Calculations on the point defect Cd_In in bixbyite In2O3 in Ia-3, No. 206 (charge 0, spin 1/2, on the In site with 6 O at a mean 2.19 Å, about C2 symmetry, nucleus: In with 6 O at 2.13 to 2.20 Å, 4.14 Å from the atom with the most spin, mean of 2 alike) with r2SCAN on HSE06 geometries (remark: the isotropic part lacks core polarization) yield an isotropic hyperfine coupling constant a_iso for ¹¹⁵In of -29.7 MHz and a ¹¹⁵In anisotropic HF coupling A_aniso (A∥ = A_iso + 2A_aniso) of -0.42 MHz.